Computed values

monoclinic gallium oxide, substitutional N on the O site complexed with substitutional Zn on the Ga site, charge +2, spin 1, on the Ga site with 4 O at a mean 1.84 Å and the O site with 3 Ga at a mean 1.91 Å, about C1 symmetry | HSE06 (remark: the ground state is unsure) | total gallium spin population 0.05 electrons | total nitrogen spin population 1.32 electrons | total oxygen spin population 0.58 electrons | total zinc spin population 0.04 electrons